Simulation summary

interstitial H near the interface of monoclinic HfO2(001) on amorphous SiO2, 3.4 Å into the amorphous SiO2 from interface 2, bonded to 1 O at charge +1, bonded to 1 Si at charge -1 | TASK (remark: one site in one model; a metastable level in HSE06; its depth differs with its charge; the same calculation in HSE06 missed its lab check) | +1/0 transition energy with respect to the valence-band top of monoclinic HfO2 5.12 eV